Computed values

According to r2SCAN, LaYIrZn [F-43m] has a shear modulus G of 28.0 GPa, a modulus of elasticity in tension of 75.9 GPa, a lateral contraction ratio ν of 0.36, a crystallographic density D_x of 8.88 g cm⁻³, a bulk modulus −V(∂P/∂V) of 88.5 GPa and a universal anisotropy factor A_U of 0.10.

At the r²SCAN+U level, MgInVO4 [C2/m] shows an avg. spin mag. moment per V (own + induced) of 2 μB.

According to r2SCAN, Ta3ZnCa4N8 [R-3m] has a Zn 3d orbital occupancy per atom of 10, a centre of gravity of the occupied Zn 3d states with respect to the Fermi energy of -6.99 eV, a Ta 5d orbital occupancy per atom of 2.8, a centre of gravity of the occupied Ta 5d states with respect to the Fermi energy of -4.84 eV, a N 2p orbital occupancy per atom of 4.5 and a centre of gravity of the occupied N 2p states with respect to the Fermi energy of -4.02 eV.

At the r2SCAN level, Pb2TlSbO6 [C2/c] shows a formation energy relative to the convex hull of 58 meV atom⁻¹, an atomization energy per atom of 3.97 eV/atom, a crystallographic density D_x of 9.68 g cm⁻³ and a formation energy with SOC of -1.163 eV/atom.